DFT results

crystal & symmetry & system & functional & mean in-plane stress (negative in compression) [GPa] \\
\hline
Ge1 Sb2 Sn1 Te5 & Cm, #8 & +2% (010) biaxial strain, out-of-plane dimension fixed & DFT (LDA) & 1.505 \\